{"compound": "amorphous In-Ga-Zn oxide (In:Ga:Zn = 3:1:1)", "system": "O atom (bonded to 2 In, 1 Ga and 1 Zn; 2.92 Å from the defect) at interstitial H (charge -1; as H on metal; nearest metals In at 1.7 Å, In at 2.1 Å, In at 3.1 Å, In at 3.5 Å and Ga at 4.0 Å)", "method": "LAK on r²SCAN geometries", "remark": "such values missed their lab check; a learned potential made the glass; usually not the lowest form at this charge; includes a lasting rearrangement of the glass", "C_Q(¹⁷O) [MHz]": -2.00}